Simulation summary

| crystal | space group | case | measured | theory | remark | specific surface energy [J/m^2] |
|---|---|---|---|---|---|---|
| (11-20) ordered AlP0.5As0.5 surface | #156 | 6.0 Å slab | - | DFT (r2SCAN) | doubtful: it includes the strain energy of another functional's geometry | 0.91 |
| (010) W2MoGe2Si4 surface | #44 | 9.8 Å slab | - | DFT (PBE) | - | 2.17 |
| TiSiC2 | P3m1 | (11-20) surface, 8.0 Å film | - | revPBE | doubtful: it includes the strain energy of another functional's geometry | 1.78 |
| (100) Ir3Rh surface | #139 | 3.8 Å slab | - | DFT (PBE) | doubtful: it includes the strain energy of another functional's geometry | 2.81 |
| (11-20) Al2NP surface | #156 | 5.2 Å slab | - | MACE-MPA-0+D3(BJ) (machine-learned potential) | - | 1.16 |
| (100) LaCuOS surface | #129 | 3.9 Å slab | - | DFT (LDA) | doubtful: it includes the strain energy of another functional's geometry | 0.94 |
| (001) B1 ScN surface | - | 15.8 Å slab | - | PET-MAD-S 1.6+D3(BJ) (machine-learned potential) | - | 1.83 |
| (11-20) ordered IrPdGe0.5Si0.5 surface | #156 | 8.2 Å slab | - | PET-OMAD-S (machine-learned potential) | - | 1.63 |
| LaLuO3 | P3m1 | (11-20) surface, 3.8 Å film | - | DFT (PBE) | - | 0.87 |
| (001) FePtSi2 surface | #4 | 4.7 Å slab | - | PET-OMat-S (machine-learned potential) | - | 0.94 |
| (010) CrAs surface | #62 | 7.2 Å slab | - | DFT (PBE) | - | 1.20 |
| (010) Na2SeO4 surface | #70 | 12.9 Å slab | - | DFT (PBE) | - | 0.33 |
| (001) HfOS surface | #198 | 5.6 Å slab | - | DFT (LDA) | doubtful: it includes the strain energy of another functional's geometry | 1.66 |
| LaAgCu | P-6m2 | (11-20) surface, 6.9 Å film | - | DFT (PBE) | - | 0.99 |
| LiAlS2 | R3m | (11-20) surface, 9.5 Å film | - | PET-OMAD-S (machine-learned potential) | - | 0.39 |
| wurtzite GaN | P63mc | (10-10) surface, 11.0 Å film | - | DFT (PBEsol) | - | 1.77 |
| Pb3SeTe2 | P-3m1 | (10-10) surface, 3.9 Å film | - | DFT (PBEsol) | - | 0.54 |
| beta-MoB | Cmcm | (001) surface, 7.7 Å film | - | DFT (LDA) | - | 4.12 |
| cuprostibite (Cu2Sb) | - | (001) surface, 18.4 Å slab | - | PET-OMat-S (machine-learned potential) | - | 0.56 |
| (001) Co3Cu2 surface | #12 | 11.8 Å slab | - | MEAM (force field) | - | 1.67 |
| zinc-blende GaAs | F-43m | (110) surface, 6.1 Å film | surface energy 0.76 J/m² ((110) face, fracture surface energy) | Tersoff (force field) | - | 0.92 |
| (110) orthorhombic Sr2Ge surface | #62 | 4.4 Å slab | - | PBE+D3(BJ) | doubtful: it includes the strain energy of another functional's geometry | 0.78 |
| Li2TaNbO6 | R-3 | (11-20) surface, 5.2 Å film | - | WC | doubtful: it includes the strain energy of another functional's geometry | 0.98 |
| (110) chalcopyrite CuGaTe2 surface | - | 8.5 Å slab | - | DFT (r2SCAN) | - | 0.37 |